Simulation summary

Task: estimate the rev-vdW-DF2 result for the reaction Ru(acac)2(CO)2* → Ru(acac)2(CO)* + CO* on Ru(0001) precovered with 4.4 C2H5 per nm² (1.59 nm² cell, acac: acetylacetonate) (remark: the layer rearranges into a higher form than its reference, and a lower one may exist; the search may have missed a lower arrangement of the layer).
Answer: length of the breaking Ru-C bond in the transition state 2.88 Å, imaginary frequency of the transition state (magnitude, rigid slab) 108 cm⁻¹, net charge on the adsorbate at the saddle point (Bader partitioning) -1.40 e and ZPE difference between transition state and initial state 0.00 eV